{"formula": "Al2InN2P", "sg": "P3m1", "xc": "LAK", "DOS near EF (about ±0.4 eV) [states/eV per atom]": 0.047}
{"formula": "molybdenum mononitride", "sg": "P6_3/mmc", "xc": "WC", "DOS near EF (about ±0.4 eV) [states/eV per atom]": 0.410}